## Sn<sub>2</sub>HfSiO<sub>6</sub> (R3)
SCAN+rVV10 results
theoretical band gap: 2.27 eV

## aluminum monoxycarbide (P-4m2), (001) in-plane biaxial strain of +3%
r2SCAN+D3(BJ) results
theoretical band gap: 1.97 eV

## ZrTiV4Mo6 (C2/m)
HISS results
theoretical band gap: 0.00 eV

## H<sub>2</sub>InI<sub>3</sub>Br<sub>2</sub> (P1)
HSE06+D3(BJ) results
theoretical band gap: 3.37 eV

## V<sub>2</sub>TaSn (Cmcm), fixed Ti<sub>2</sub>TaSn cell
AM05 results
theoretical band gap: 0.00 eV

## Pd<sub>2</sub>GeSb (Pmc2<sub>1</sub>)
HISS+SOC results
theoretical band gap: 0.00 eV

## CdBe<sub>4</sub>S<sub>2</sub>Se<sub>3</sub> (Imm2), uniaxial strain ∥ [010]: -3%
GGA-PBEsol results
theoretical band gap: 1.79 eV

## BaLu<sub>2</sub>Se<sub>4</sub> (Fd-3m)
RS-DDH results
theoretical band gap: 3.45 eV

## GeSi<sub>7</sub> (R3m)
HSE results
theoretical band gap: 1.08 eV

## ScZrGa (P4/nmm)
HSE results
theoretical band gap: 0.00 eV

## SnGeSiO<sub>6</sub> (P312), (0001) in-plane biaxial strain of -1.5%
HSE results
theoretical band gap: 4.57 eV

## Ca<sub>2</sub>RhAgN (P4/mmm)
r2SCAN+D3(BJ)-ATM results
theoretical band gap: 0.00 eV

## SrMoF<sub>6</sub> (P312), (11-20) in-plane biaxial strain of -0.8%
HSE results
theoretical band gap: 2.27 eV

## LaSc<sub>2</sub>Zn (P4mm)
HSE results
theoretical band gap: 0.00 eV

## bixbyite In2O3 (Ia-3)
evGW0@PBEsol results
theoretical band gap: 1.86 eV
observed: band gap 2.8 eV (cubic, direct)

## SnGeSi (P3m1), (0001) in-plane biaxial strain of -1%
GGA-PBEsol results
theoretical band gap: 0.00 eV

## KLaGe<sub>2</sub>O<sub>6</sub> (Imm2)
r2SCAN+D3(BJ) results
theoretical band gap: 1.17 eV

## Ag<sub>3</sub>NbS<sub>3</sub>Se (R3m), fixed Ag<sub>3</sub>VS<sub>3</sub>Se cell
DFT-LDA results
theoretical band gap: 1.55 eV

## La3Al2 (Immm), on the lattice of La3In2
r²SCAN results
theoretical band gap: 0.00 eV

## HfSi<sub>3</sub>C<sub>4</sub> (P-4m2)
HSE results
theoretical band gap: 1.41 eV

## BSeCl (Amm2)
r2SCAN+D4 results
theoretical band gap: 2.27 eV

## MoW (Amm2)
GGA-PBEsol results
theoretical band gap: 0.00 eV

## Ti<sub>3</sub>Ta<sub>3</sub>C<sub>4</sub>N<sub>2</sub> (P4mm)
HISS results
theoretical band gap: 0.00 eV

## Pb<sub>2</sub>BiNbO<sub>6</sub> (C2/m), fixed Ba<sub>2</sub>BiNbO<sub>6</sub> cell
r²SCAN results
theoretical band gap: 2.17 eV

## Rb<sub>2</sub>GeF<sub>2</sub>Cl<sub>4</sub> (I4/mmm)
HSE results
theoretical band gap: 4.56 eV

## Cr<sub>3</sub>Bi<sub>2</sub> (R-3m)
PBEsol+DMFT results
theoretical band gap: 0.00 eV

## In<sub>3</sub>Al<sub>3</sub>As<sub>3</sub>N<sub>2</sub>Sb (Cm)
optB88-vdW results
theoretical band gap: 0.00 eV

## NaAgHgGeSSe<sub>3</sub> (P1), (010) biaxial strain, ε<sub>∥</sub> = +2%, ε<sub>⊥</sub> = 0
DSH+SOC results
theoretical band gap: 1.43 eV

## cadmium stannate (Pbam), (100) in-plane biaxial strain of +1.2%
HSE results
theoretical band gap: 2.05 eV

## Be2SnGeP2As2 (C2)
r²SCAN results
theoretical band gap: 0.94 eV

## Ba<sub>5</sub>SSe<sub>4</sub> (Immm)
HSE results
theoretical band gap: 2.86 eV

## Y2PdAg (Fm-3m)
vdW-DF2 results
theoretical band gap: 0.00 eV